## (11-20) trigonal SrZn2N2 surface in P-3m1, film 7.1 angstroms in thickness
LDA results
ionization potential: 3.7 eV

## InAlO2 in P63/mmc, Pb substituting for In, 1 in 8
PBEsol results
remark: doubtful
substitutional energy: 1.2 eV